- trigonal Al2NbO9Sr3 (space group P-3m1, #164), lanthanum replacing strontium (LaSr) (site 2 of 2), 11.1% La substitution: r2SCAN average DOS within approximately ±0.4 eV of the Fermi level 0.308 states/eV per atom